With DFT-PBE, we obtain for a sheet of CeTe3 (remark: doubtful) a mean density of states in a window of roughly ±0.2 eV centred on EF of 1.601 states/eV per atom and a spin polarisation near the Fermi level of 81.68 %.

With DFT-PBEsol, we obtain for Pt2AuAg intermetallic (P2/m, #10) ((001)-plane biaxial strain: -0.75%) a lattice constant a of 4.797 Å, a unit-cell parameter b of 2.764 Å, a c lattice constant of 4.984 Å, a D_calc of 18.47 g cm⁻³, a mean nearest-neighbour distance of 2.764 Å and a shortest Au–X distance (X in the first shell) of 2.764 Å.

Calculations on scandium oxide (R-3c, #167) with DFT (LDA) yield a calculated lowest direct bandgap of 4.274 eV. In experiments on Sc2O3 (bixbyite, Ia-3), the band gap is 6.3 eV.

With DFT-r2SCAN, we obtain for MnFe2Co intermetallic (Immm, #71) a net magnetic moment μ of 2.40 μB/atom.

With MACE-MPA-0 (machine-learned potential), we obtain for shandite-type Pb2Pd3Se2 a mean atomic volume of 22.2 Å3/atom.

With optB88-vdW, we obtain for potassium hexachloroniobate(V) (F-43m, #216) a mean atomic volume of 29.1 Å3/atom.

Calculations on Si7C (P-43m, #215) ((001)-plane biaxial strain: -1.5%) with DFT-PBEsol yield a mean density of states in a window of roughly ±0.2 eV centred on EF of 0.073 states/eV per atom, a strain energy Es of 4.906 meV atom⁻¹ and an avg. in-plane stress (+ = tension) of -3.052 GPa.

With PET-MAD-S 1.6 (machine-learned potential), we obtain for InSbPAs (Pmm2, #25) a VRH shear modulus G of 21.60 GPa, a Young's modulus (Voigt–Reuss–Hill average) of 53.67 GPa, a polycrystalline Poisson's ratio ν (Hill average) of 0.242, a polycrystalline longitudinal elastic wave velocity vl of 3.283 km/s, a transverse sound velocity vt of the polycrystalline aggregate of 1.915 km/s and a ΘD (elastic) of 218.8 K.